NbMo intermetallic (C2/m) by r2SCAN -> N(E) within ~0.2 eV of E$_F$ 0.619 states/eV per atom, Voigt–Reuss–Hill shear modulus 78.30 GPa, E$_{Hill}$ 210.1 GPa, isotropic Poisson ratio (VRH) 0.342, aggregate compressional wave velocity V$_P$ 5.889 km s⁻¹, v$_t$ (polycrystal) 2.889 km s⁻¹